Calculated properties

Q³ α-cristobalite SiO2(101) surface (4.9 SiOH nm⁻²), band of the antisymmetric Al-Cl stretch of Cl bonded to Al (mixed with the Al-O stretch of OH bonded to Al and Si; one mode per cell) at the reacting site after the step O-SiMe3* + AlCl3 → O-AlCl2* + SiMe3Cl (earlier: SiMe3(NMe2) binds at O-H and loses NMe2 as HNMe2), 1.6 nm² cell by r2SCAN+rVV10 (remark: the product may have lower forms) -> mean length of the bonds involved in the stretch 2.122 angstrom, Cartesian spring constant between the bonded atoms along the internuclear axis 12.1 eV/Å²